First-principles data

Task: estimate the DFT-HSE06 result for an O vacancy in a stack of monoclinic HfO2(010) between TiN(001) electrodes (4.4 Å from the electrode's outer plane at interface 1, in the monoclinic HfO2, at a site bonded to 4 Hf, 9.4×10¹³ per cm²) (remark: one site in one model; another form of the defect shifts it differently; only its sign was checked against measurements).
Answer: ΔΦ_B,n (> 0 when the effective work function increases) 0.10 eV

Task: estimate the LAK result for O vacancy (V_O) in an MIM stack of monoclinic ZrO2(010) with TiN(001) electrodes, 5.5 more O atoms/nm² (interface 1, m-ZrO2 side, 4.4 Å from the electrode's surface plane, site bonded to 4 Zr, 9.2×10¹³ /cm²) (remark: one site in one model; only metastable here; only its sign was checked against measurements).
Answer: ΔΦ_B,n (> 0 when the effective work function increases) -0.23 eV